DFT results

[r2SCAN] B in the Σ = 5 (310) symmetric tilt boundary of fcc Ir, tilt axis [001], interstitial site, solute coverage 4.28 atoms/nm²: shortest B-Ir distance = 2.07 Å, Bader charge of the B solute = 0.41 e, expansion normal to the boundary, relative to the clean one = 0.16 Å